ωB97X-D3(BJ) run on gaseous Mo(PF3)3⁺, doublet, cation of: tris(trifluorophosphine)molybdenum finished: zero-point energy = 0.905 eV
ωB97X-D3(BJ) run on gaseous W(CO)(PH3), name: carbonyl(phosphine)tungsten finished: zero-point energy = 0.979 eV, lowest harmonic wavenumber = 75 cm-1, highest harmonic wavenumber = 2440 cm-1